Computed values

HSE06 on r²SCAN geometries gives a Zn atom (neighbours O at 1.89, 1.91 and 1.93 Å; nearest metal In at 3.22 Å; 3.29 Å from the defect) at interstitial H (charge +1; as a hydroxyl; nearest metals Zn at 2.4 Å, Ga at 2.5 Å, Zn at 2.7 Å, Zn at 3.3 Å and Zn at 3.3 Å) in a-InGaZnO$_4$ at a low density of 4.75 g/cm³ (remark: such values missed their lab check; a learned potential made the glass; includes a lasting rearrangement of the glass) a ⁶⁷Zn NMR quadrupolar coupling parameter C_Q of 50.5 MHz and an electric field gradient asymmetry parameter of 0.20.